Calculated properties

With r2SCAN, we obtain for Ce3(BO3)S3 [P-1] a number of 2p electrons per oxygen atom in filled states of 4.8, a band center ε_2p − E_VBM of occupied O states of -5.68 eV, a number of 3p electrons per sulfur atom in filled states of 4.6 and a band center ε_3p − E_VBM of occupied S states of -3.17 eV. With r2SCAN, we obtain for KNpB12 [Fm-3m] a number of 2p electrons per boron atom in filled states of 2.4 and an occupied B 2p band centre relative to EF of -4.26 eV. With r2SCAN, we obtain for Nb4RhPt3 [P4/mmm] a number of 4d electrons per niobium atom in filled states of 4.2, an occupied Nb 4d band centre relative to EF of -2.51 eV, a number of 4d electrons per rhodium atom in filled states of 8.2, an occupied Rh 4d band centre relative to EF of -3.00 eV, a number of 5d electrons per platinum atom in filled states of 8.8 and an occupied Pt 5d band centre relative to EF of -4.17 eV. Calculations on C12H4Cl4O2 [P-1] with r2SCAN+rVV10 yield a number of 2p electrons per carbon atom in filled states of 2.5, a band center ε_2p − E_VBM of occupied C states of -5.27 eV, a number of 1s electrons per hydrogen atom in filled states of 0.7, a band center ε_1s − E_VBM of occupied H states of -6.05 eV, a number of 2p electrons per oxygen atom in filled states of 4.5 and a band center ε_2p − E_VBM of occupied O states of -3.35 eV. Calculations on Ca5LaIn4 [P4/mmm] with r2SCAN yield a number of 5p electrons per indium atom in filled states of 2.8 and an occupied In 5p band centre relative to EF of -1.54 eV. With r2SCAN+rVV10, we obtain for C6H12MgO14P2 [P-1] a number of 2p electrons per oxygen atom in filled states of 4.9 and a band center ε_2p − E_VBM of occupied O states of -3.80 eV. Calculations on Cs3TiF8 [Cmcm] with r2SCAN yield a number of 5p electrons per cesium atom in filled states of 5.9, a band center ε_5p − E_VBM of occupied Cs states of -4.62 eV, a number of 3d electrons per titanium atom in filled states of 1.7, a band center ε_3d − E_VBM of occupied Ti states of -2.74 eV, a number of 2p electrons per fluorine atom in filled states of 5.6 and a band center ε_2p − E_VBM of occupied F states of -1.51 eV. Calculations on EuCuGa2 [Cmcm] with r2SCAN yield a number of 5d electrons per europium atom in filled states of 1.7, an occupied Eu 5d band centre relative to EF of -2.70 eV, a number of 4f electrons per europium atom in filled states of 6.8, an occupied Eu 4f band centre relative to EF of -0.35 eV, a number of 3d electrons per copper atom in filled states of 9.7 and an occupied Cu 3d band centre relative to EF of -3.56 eV. With r2SCAN, we obtain for Ca2YMgS4 [P2/m] a number of 4d electrons per yttrium atom in filled states of 2.1, a number of 3p electrons per sulfur atom in filled states of 5.2 and an occupied S 3p band centre relative to EF of -5.09 eV. With r2SCAN+rVV10, we obtain for K2LiVSe4 [Fddd] a number of 3p electrons per potassium atom in filled states of 6.0, a band center ε_3p − E_VBM of occupied K states of -13.38 eV, a number of 3d electrons per vanadium atom in filled states of 3.8, a band center ε_3d − E_VBM of occupied V states of -2.18 eV, a number of 4p electrons per selenium atom in filled states of 4.8 and a band center ε_4p − E_VBM of occupied Se states of -1.82 eV. Calculations on Rb2TlRhF6 [Fm-3m] with r2SCAN yield a number of 4d electrons per rhodium atom in filled states of 7.1, a band center ε_4d − E_VBM of occupied Rh states of -1.65 eV, a number of 2p electrons per fluorine atom in filled states of 5.6 and a band center ε_2p − E_VBM of occupied F states of -4.16 eV. With r2SCAN+U, we obtain for YMnCrO6 [P-31c] a number of 2p electrons per oxygen atom in filled states of 4.8 and a band center ε_2p − E_VBM of occupied O states of -3.07 eV. With r2SCAN+rVV10, we obtain for NaAg2IrBr8 [P-1] a number of 4d electrons per silver atom in filled states of 9.7, an occupied Ag 4d band centre relative to EF of -3.32 eV, a number of 5d electrons per iridium atom in filled states of 7.5, an occupied Ir 5d band centre relative to EF of -2.50 eV, a number of 4p electrons per bromine atom in filled states of 5.3 and an occupied Br 4p band centre relative to EF of -2.60 eV. With r2SCAN+rVV10, we obtain for Ti2SbTe2 [R-3m] a number of 5s electrons per tellurium atom in filled states of 1.8, an occupied Te 5s band centre relative to EF of -11.31 eV, a number of 5p electrons per tellurium atom in filled states of 4.3 and an occupied Te 5p band centre relative to EF of -2.90 eV. With r2SCAN, we obtain for ScTi2Sb [Cmcm] a number of 3d electrons per scandium atom in filled states of 2.0, an occupied Sc 3d band centre relative to EF of -1.73 eV, a number of 3d electrons per titanium atom in filled states of 2.9, an occupied Ti 3d band centre relative to EF of -1.26 eV, a number of 5s electrons per antimony atom in filled states of 1.5 and an occupied Sb 5s band centre relative to EF of -10.19 eV. Calculations on Ba6Te5S [C2/m] with r2SCAN+rVV10 yield a number of 3p electrons per sulfur atom in filled states of 5.5 and a band center ε_3p − E_VBM of occupied S states of -1.34 eV. With r2SCAN, we obtain for W2Ru5Ir [I4/mmm] a number of 5d electrons per tungsten atom in filled states of 4.7, an occupied W 5d band centre relative to EF of -3.35 eV, a number of 4d electrons per ruthenium atom in filled states of 7.2, an occupied Ru 4d band centre relative to EF of -2.94 eV, a number of 5d electrons per iridium atom in filled states of 7.8 and an occupied Ir 5d band centre relative to EF of -3.73 eV. Calculations on C6H12N2O6P2Zn2 [P21/c] with r2SCAN+rVV10 yield a number of 2p electrons per nitrogen atom in filled states of 3.6, a band center ε_2p − E_VBM of occupied N states of -4.47 eV, a number of 1s electrons per hydrogen atom in filled states of 0.7, a band center ε_1s − E_VBM of occupied H states of -5.03 eV, a number of 3d electrons per zinc atom in filled states of 9.9 and a band center ε_3d − E_VBM of occupied Zn states of -4.07 eV. Calculations on Cs3InO3 [C2/m] with r2SCAN+rVV10 yield a number of 5p electrons per cesium atom in filled states of 5.9, a band center ε_5p − E_VBM of occupied Cs states of -7.72 eV, a number of 5s electrons per indium atom in filled states of 0.7, a band center ε_5s − E_VBM of occupied In states of -4.25 eV, a number of 5p electrons per indium atom in filled states of 0.9 and a band center ε_5p − E_VBM of occupied In states of -1.95 eV. With r2SCAN, we obtain for Fe2NiPt [Pmmm] a number of 3d electrons per iron atom in filled states of 6.6, an occupied Fe 3d band centre relative to EF of -3.13 eV, a number of 3d electrons per nickel atom in filled states of 8.8, an occupied Ni 3d band centre relative to EF of -2.26 eV, a number of 5d electrons per platinum atom in filled states of 9.1 and an occupied Pt 5d band centre relative to EF of -3.94 eV. Calculations on Hf2ZnAl [Amm2] with r2SCAN yield a number of 5d electrons per hafnium atom in filled states of 3.2, an occupied Hf 5d band centre relative to EF of -1.66 eV, a number of 3d electrons per zinc atom in filled states of 9.9, an occupied Zn 3d band centre relative to EF of -7.33 eV, a number of 3p electrons per aluminum atom in filled states of 2.6 and an occupied Al 3p band centre relative to EF of -2.70 eV. With r2SCAN, we obtain for La4YSc3Se8 [R-3m] a number of 5d electrons per lanthanum atom in filled states of 2.2, a number of 4f electrons per lanthanum atom in filled states of 0.2, an occupied La 4f band centre relative to EF of -2.24 eV, a number of 4d electrons per yttrium atom in filled states of 2.1, a number of 3d electrons per scandium atom in filled states of 1.8 and an occupied Sc 3d band centre relative to EF of -3.14 eV. Calculations on TbS [Fm-3m] with r2SCAN yield a number of 5d electrons per terbium atom in filled states of 2.3, a number of 3p electrons per sulfur atom in filled states of 4.6 and an occupied S 3p band centre relative to EF of -5.54 eV. With r2SCAN, we obtain for HfZrPd4Ga2 [P-6m2] a number of 4s electrons per gallium atom in filled states of 1.2, an occupied Ga 4s band centre relative to EF of -6.89 eV, a number of 4p electrons per gallium atom in filled states of 2.4 and an occupied Ga 4p band centre relative to EF of -3.04 eV. With r2SCAN+U, we obtain for K3FeV2O8 [P-3m1] a number of 3p electrons per potassium atom in filled states of 6.0, a band center ε_3p − E_VBM of occupied K states of -11.31 eV, a number of 3d electrons per iron atom in filled states of 5.6, a band center ε_3d − E_VBM of occupied Fe states of -5.71 eV, a number of 3d electrons per vanadium atom in filled states of 3.0 and a band center ε_3d − E_VBM of occupied V states of -2.91 eV. With r2SCAN, we obtain for Sc3MgN [Cm] a number of 3d electrons per scandium atom in filled states of 1.8, an occupied Sc 3d band centre relative to EF of -1.57 eV, a number of 2p electrons per nitrogen atom in filled states of 4.2 and an occupied N 2p band centre relative to EF of -4.29 eV. With r2SCAN, we obtain for Sc2CoPt9 [P4/mmm] a number of 3d electrons per scandium atom in filled states of 1.9, an occupied Sc 3d band centre relative to EF of -3.19 eV, a number of 3d electrons per cobalt atom in filled states of 7.5, an occupied Co 3d band centre relative to EF of -3.02 eV, a number of 5d electrons per platinum atom in filled states of 9.0 and an occupied Pt 5d band centre relative to EF of -3.47 eV. With r2SCAN, we obtain for Ca4RhPd2 [R-3m] a number of 4d electrons per rhodium atom in filled states of 9.0, an occupied Rh 4d band centre relative to EF of -1.46 eV, a number of 4d electrons per palladium atom in filled states of 9.7 and an occupied Pd 4d band centre relative to EF of -2.83 eV. Calculations on SnBi [Imm2] with r2SCAN+rVV10 yield a number of 5s electrons per tin atom in filled states of 1.7, an occupied Sn 5s band centre relative to EF of -6.74 eV, a number of 5p electrons per tin atom in filled states of 2.3, an occupied Sn 5p band centre relative to EF of -2.94 eV, a number of 6s electrons per bismuth atom in filled states of 1.8 and an occupied Bi 6s band centre relative to EF of -10.89 eV. Calculations on BaSrMgAsP [Cmc21] with r2SCAN+rVV10 yield a number of 3p electrons per phosphorus atom in filled states of 5.0 and a band center ε_3p − E_VBM of occupied P states of -1.28 eV. With r2SCAN, we obtain for Pd13Cu3 [Amm2] a number of 4d electrons per palladium atom in filled states of 9.3, an occupied Pd 4d band centre relative to EF of -2.57 eV, a number of 3d electrons per copper atom in filled states of 9.8 and an occupied Cu 3d band centre relative to EF of -1.93 eV. With r2SCAN, we obtain for LaNi6In6 [Immm] a number of 5d electrons per lanthanum atom in filled states of 2.6, an occupied La 5d band centre relative to EF of -2.71 eV, a number of 4f electrons per lanthanum atom in filled states of 0.2, an occupied La 4f band centre relative to EF of -1.70 eV, a number of 3d electrons per nickel atom in filled states of 8.9 and an occupied Ni 3d band centre relative to EF of -1.67 eV.